When Mg2Ir5BeB2 (space group P4/mbm) is calculated with DFT (r2SCAN), the calculated density is 14.15 g/cc, the decomposition energy (negative if stable) is -40 meV per atom, the cohesion energy is 6.08 eV atom⁻¹ and the D(EF) is 0.35 per eV per atom.
We ran PBE0 on Ba7Ca(O2)8 (space group Cm) and found that its calculated density is 5.33 g/cc and its decomposition energy (negative if stable) is 26 meV per atom.